TaMoS2Se2 [P2/m], sheet, 1 layer / EV93 (remark: doubtful) / WF 5.45 eV
MoSi2-type Au2Al [I4/mmm], (100) surface, 11.7 Å film / DFT (PBEsol) / WF 4.64 eV
Ni₂SnSb [P-6m2, hexagonal], (11-20) face, d_slab = 7.8 Å / r2SCAN meta-GGA / WF 4.73 eV
SrRhAs [P63/mmc], (11-20) surface, 6.2 Å film / HSE06 hybrid DFT / WF 3.19 eV
La4Pd2Ag5 [P2/m], (100) surface, 22.1 Å film / r2SCAN meta-GGA / WF 3.45 eV
TiPd2Sn [I4/mmm], (100) surface, 6.4 Å film / rev-vdW-DF2 / WF 4.39 eV
Y₆Zn₅Al [Cmmm, orthorhombic], (010) face, d_slab = 15.0 Å / HSE06 hybrid DFT / WF 3.56 eV
HfCo₄Ge₆ [I-42m, tetragonal], (001) face, d_slab = 12.8 Å / r2SCAN meta-GGA / WF 5.08 eV
Co4Ga3Al [P4/mmm], (110) surface, 8.0 Å film / r2SCAN meta-GGA / WF 4.96 eV
ordered Zr₀.₇₅Ti₀.₂₅Rh [P4/mmm, tetragonal], (110) face, d_slab = 11.0 Å / DFT (PBEsol) / WF 4.09 eV
AgInBi [F-43m, cubic], (110) face, d_slab = 9.6 Å / PBEsol+D3(BJ) / WF 4.15 eV
MoRhCo₂ [P3m1, trigonal], (11-20) face, d_slab = 5.3 Å / r2SCAN meta-GGA / WF 4.42 eV
VB [Pnma], (001) surface, 4.3 Å film / HSE06 hybrid DFT / WF 4.24 eV
MnNi3 [P63/mmc], (0001) surface, 4.0 Å film / AM05 / WF 4.46 eV
Ni₂AuSn₄ [R-3m, rhombohedral], (10-11) face, d_slab = 3.6 Å / r2SCAN meta-GGA / WF 4.29 eV
TaRuRhGa [I-4m2], (100) surface, 6.2 Å film / HISS / WF 4.68 eV
V₄MoIr₅ [P4/mmm, tetragonal], (101) face, d_slab = 8.1 Å / r2SCAN meta-GGA / WF 4.41 eV
Sr₂TcO₄, film with its surfaces parallel to the (001) planes, slab thickness of about 13 Å / r2SCAN meta-GGA / WF 1.94 eV
IrCuZnGa [I-4m2], (100) surface, 5.7 Å film / r2SCAN meta-GGA / WF 4.64 eV
Ti₃Te, film with its surfaces parallel to the (111) planes, approx. thickness 7 Å, Zr instead of the outermost Ti / MS1 / WF 3.84 eV
Sc3BC3 [P4/mmm], (110) surface, 11.7 Å film / DFT-LDA / WF 4.14 eV
Y₂ScGe₂ [P4/mbm, tetragonal], (100) face, d_slab = 10.9 Å / HISS / WF 3.03 eV
Hf₂VCN₂ [P3m1, trigonal], (11-20) face, d_slab = 6.3 Å / HSE06 hybrid DFT / WF 3.37 eV
Ta₅W [P4/mmm, tetragonal], (110) face, d_slab = 9.2 Å / DFT (PBEsol) / WF 4.83 eV